Computed values

compound; space group; system; functional; result
NbBiSr2O6; P4/mmm, tetragonal; -; PBEsol; electronic DOS in a window of about ±0.2 eV centered on the Fermi energy 0.130 states/eV per atom
ordered GaTe0.5S0.5; R-3m, rhombohedral; -; PBEsol; "electronic DOS in a window of about ±0.2 eV centered on the Fermi energy 0.405 states/eV per atom; ⟨vF⟩ 8.895 10⁵ m/s"
ordered PbS0.5Te0.5; C2/m, monoclinic; ordered, space group R-3m; SevenNet-0 (machine-learned potential); total energy with respect to the C2/m-ordered phase -11.48 meV atom⁻¹
Zn2MgO3; P-3m1, trigonal; under an applied pressure of 12 GPa; r2SCAN; ε∞ (isotropic average) 4.010